First-principles data

1. La8P3SbTe4 (R-3m, rhombohedral): DFT-r2SCAN unit-cell edge length a 8.891 Å, unit-cell edge length c 22.39 Å
2. Sb4SeS2Te3 (Cm): rev-vdW-DF2 V/N 28.7 Å³ per atom
3. antiperovskite Ca3NTl, lead incorporated on the calcium sublattice, on 1 of 24 sublattice sites: PET-MAD-S 1.6 (machine-learned potential) energy of substitution 0.96 eV
4. layered LiO2Rh(11-20) surface, 9.1-Å-thick slab: rSCAN ionisation energy 4.48 eV
5. Ni2Si2Zr (I4/mmm, tetragonal), gold incorporated on the nickel sublattice, on 1 of 10 sublattice sites: DFT-HSE06 electronic DOS in a window of about ±0.4 eV centered on the Fermi energy 0.363 states/eV per atom
6. AsBa2BiHg(100) surface (Cmc21, orthorhombic), 9.6-Å-thick slab: HISS calculated min. direct gap 0.730 eV
7. ordered Ba0.5Sr0.5AuAs0.5P0.5 (C2221, orthorhombic): DFT-PBEsol (remark: doubtful: it relaxed to a cell whose proportions differ from the given one's by over 8%) electronic DOS in a window of about ±0.4 eV centered on the Fermi energy 0.272 states/eV per atom, ΔE_mix vs. I-4m2 BaSrAu2P2 and I-4m2 BaSrAu2As2 2.049 meV atom⁻¹
8. BrSbSr2, thin film exposing the (001) face, ~10 Å thick ({100} of the parent cubic lattice), outermost Sb replaced by Bi: HISS E_vac − E_CBM 2.59 eV
9. ordered HfGa0.5Al1.5 (R-3m, rhombohedral), neutral hafnium antisite on the gallium site, 24 atoms per supercell: DFT-r2SCAN electronic DOS in a window of about ±0.4 eV centered on the Fermi energy 0.425 states/eV per atom
10. AsCd3I3 (Pm, monoclinic), neutral helium interstitial defect, vs. pure elements, 28 atoms/cell: MACE-MPA-0 (machine-learned potential) energy of formation 0.05 eV
11. Ca3La3Pd4 (C2, monoclinic), platinum incorporated on the palladium sublattice (site 1 of 3), on 1 of 12 sublattice sites: MACE-MPA-0 (machine-learned potential) energy of substitution -0.71 eV
12. AgScSe2 (R3m, rhombohedral), sulfur incorporated on the selenium sublattice (6-fold site), on 1 of 14 sublattice sites: DD-RSH-CAM calculated largest E_g near the Fermi energy 2.079 eV, calculated HOMO-LUMO gap 2.079 eV
13. α-OsP4 (P21/c), (010) surface, 4.7 Å film: HISS (remark: doubtful: it includes the strain energy of another functional's geometry) surface energy σ 1.82 J/m^2
14. Fe2Hf3In (P4/mmm, tetragonal), neutral hafnium antisite on the iron site, 24 atoms per supercell: MS-B86bl electronic DOS in a window of about ±0.4 eV centered on the Fermi energy 0.674 states/eV per atom
15. lead iodide, 2D form: DFT-r2SCAN calculated largest E_g near the Fermi energy 2.938 eV, calculated HOMO-LUMO gap 2.938 eV
16. Ba2HfOS3 (Immm, orthorhombic): r2SCAN+rVV10 calculated largest E_g near the Fermi energy 2.008 eV, calculated HOMO-LUMO gap 2.008 eV
17. MnOsTa2 (P4/mmm, tetragonal): LAK net magnetization 0.00 μ_B/atom
18. lithium zirconate(010) surface (Cmmm, orthorhombic), 9.5-Å-thick slab: vdW-DF-cx (remark: doubtful: it includes the strain energy of another functional's geometry) surface energy σ 0.79 J/m^2
19. Ag5F6 (C2/m), neutral Ag vacancy (site 2 of 3), 33-atom cell, Ag-rich: DFT-r2SCAN (remark: doubtful: it includes the strain energy of another functional's geometry) energy of formation 0.69 eV
20. AuIn3Zr4 (P4/mmm, tetragonal), neutral vacancy on the indium sublattice (site 1 of 2), 32 atoms per supercell: MS0 electronic DOS in a window of about ±0.4 eV centered on the Fermi energy 0.704 states/eV per atom
21. ordered Cd0.2Hg0.8Se0.4Te0.6(100) surface (I-4m2, tetragonal), 6.8-Å-thick slab: AM05 E_vac − E_CBM 4.06 eV
22. Cu2InSn(100) surface (Pmmn, orthorhombic), 8.1-Å-thick slab: WC (remark: doubtful: it includes the strain energy of another functional's geometry) surface energy σ 1.02 J/m^2
23. CrIr2Rh (I-4m2, tetragonal), neutral vacancy on the iridium sublattice (site 1 of 2), vs. pure elements, 32 atoms/cell: SCAN+rVV10 (remark: doubtful: it includes the strain energy of another functional's geometry) energy of formation 2.78 eV
24. C3N3Ti4V2 (P3m1, trigonal), oxygen incorporated on the nitrogen sublattice (site 2 of 3), dopant: O, 11.1%: DFT-r2SCAN electronic DOS in a window of about ±0.4 eV centered on the Fermi energy 0.409 states/eV per atom
25. triiron silicide (Fm-3m, cubic), nickel incorporated on the silicon sublattice, on 1 of 8 sublattice sites: r2SCAN+rVV10 electronic DOS in a window of about ±0.4 eV centered on the Fermi energy 0.766 states/eV per atom, near-E_F spin polarization -46.91 %, total spin magnetic moment of the cell 55.38 μB, maximum local spin moment 2.638 μB
26. GaIn5S2Se4 (P3m1, trigonal), phosphorus incorporated on the sulfur sublattice (site 2 of 2), on 1 of 6 sublattice sites: r2SCAN+D3(BJ) total spin magnetic moment of the cell 1 μB, maximum local spin moment 0.320 μB
27. Ti2As (I4/mmm): DFT-HSE06 calculated band gap 0.00 eV
28. quartz-type germanium dioxide(10-11) surface, 3.4-Å-thick slab: MACE-MPA-0 (machine-learned potential) surface energy σ 1.06 J/m^2
29. C3CrNTi3 (Cm, monoclinic), neutral vacancy on the carbon sublattice (site 1 of 3), 32 atoms per supercell: DFT-HSE06 electronic DOS in a window of about ±0.4 eV centered on the Fermi energy 0.160 states/eV per atom, total spin magnetic moment of the cell 0.047 μB, maximum local spin moment 2.289 μB
30. ordered Cd0.5Zn0.5S0.75Te0.25 (R3m, rhombohedral): DFT-r2SCAN unit-cell edge length a 4.075 Å, unit-cell edge length c 40.85 Å, D_calc 4.912 g/cm^3, average distance from each atom to its closest neighbor 2.441 Å, smallest interatomic separation 2.321 Å
31. ordered Cd0.8Zn0.2S (I-4, tetragonal): DFT-HSE06 E_f -0.78 eV/atom
32. AgAu2Ba6Pd (R3, rhombohedral), neutral vacancy on the gold sublattice (next to 1 Ag and 6 Ba), vs. pure elements, 30 atoms/cell: DFT-PBEsol energy of formation 1.30 eV